Computed values

When a sheet of Sb4Se3Te3 in P2/m (2 layers) is calculated with rev-vdW-DF2 (remark: doubtful: the gap is so narrow that the bands may be inverted), the electron band mass is 0.11 m_e.